First-principles data

compound, symmetry, system, theory, remark, result
electron-induced heterolytic cleavage AlH2F → AlH2⁺ + F⁻ in the gas phase, -, -, PBE0-D3(BJ)//ωB97X-D3(BJ), not checked against measurements, thermochemical threshold energy at 0 K 10.52 eV
ZB indium phosphide, -, "Fe-on-In substitution (Fe_In), neutral charge state, spin moment 5 μ_B, defect density 1×10²⁰ cm⁻³", PBEsol (partly with r2SCAN force constants) + T-matrix and Boltzmann transport, the same calculation in r2SCAN missed its lab check; leaves out scattering by the defect's spin or reorientation, mean phonon-defect scattering rate from the mass change alone (0.5 THz) 0.015 ns⁻¹; mean phonon-defect scattering rate from the mass change alone (1 THz) 0.32 ns⁻¹; mean phonon-defect scattering rate from the mass change alone (1.5 THz) 2.9 ns⁻¹; mean phonon-defect scattering rate from the mass change alone (2 THz) 20 ns⁻¹; mean phonon-defect scattering rate from the mass change alone (3 THz) 45 ns⁻¹
gaseous BeBr, -, name: beryllium monobromide, ωB97M-V without VV10//ωB97X-D3(BJ), -, dipole moment 1.02 D
hydroxylated α-Al2O3(0001) termination with 15.3 μ-OH/nm², -, "C atom (in C4H12NSi; bonded to 3 H and C; one of 2 alike) of the adsorbed product of the step O-H* + SiH2(NEt2)2 → O-SiH2(NEt2)* + HNEt2, adsorbed at an areal density of 0.73/nm²", HSE06 ΔSCF on r2SCAN+rVV10 geometries, "its lab check passed, but had no case like this; the product may have lower forms", "core-level C 1s binding energy (from the vacuum level of the adsorbate-free surface, calibrated to one measured line) 289.39 eV"
C-type yttrium oxide, -, "Al-on-Y substitution (Al_Y), lowest-energy configuration for each charge state", HSE06, "the supercell may bias an open shell's anisotropy; unreliable, as a carrier is only weakly bound; not checked against measurements", "slope of the formation energy with tensile biaxial strain in the (001) plane (charge -1, Fermi level at the valence band top, minimum over orientations) 73 meV/%; slope of the formation energy with tensile biaxial strain in the (001) plane (charge -1, Fermi level at the valence band top, maximum over orientations) 104 meV/%; slope of the formation energy with tensile strain under uniaxial stress along [110] (charge -1, Fermi level at the valence band top, minimum over orientations) -1 meV/%; slope of the formation energy with tensile strain under uniaxial stress along [110] (charge -1, Fermi level at the valence band top, maximum over orientations) 59 meV/%"
the reaction N2H4* → 2 NH2* on Mo(110) precovered with 1.7 (Cp) per nm², -, 1.75 nm² cell, harmonic transition-state theory on optB88-vdW//rev-vdW-DF2, the same calculation in rev-vdW-DF2 missed its lab check on clean surfaces' barriers; any barrier to entering the layer is left out, "log10 of the reaction probability per collision from the gas (300 °C, if the layer doesn't block it) 0.0"
monoclinic ZrO2, P21/c, "Ru on Zr's site, net spin 1 μB at charge -1 and 0 μB at charge -2", DD-r2SCAN, the host also self-traps holes; such values missed their lab check, vertical emission energy if radiative (hole capture at charge -2) 3.49 eV; vertical photoionization energy (hole release from charge -1) 5.31 eV
diamond-cubic germanium, -, "defect pair of a substitutional Te dopant and a monovacancy (Te_Ge–Vac_Ge), at the energy minimum of the migration path", PBEsol, the same calculation in r2SCAN missed its lab check, "lowest principal value of the elastic dipole (positive if it expands the crystal) (charge -2, Fermi level at the valence band top) -4.4 eV; middle principal value of the elastic dipole (positive if it expands the crystal) (charge -2, Fermi level at the valence band top) -4.1 eV; highest principal value of the elastic dipole (positive if it expands the crystal) (charge -2, Fermi level at the valence band top) -4.1 eV"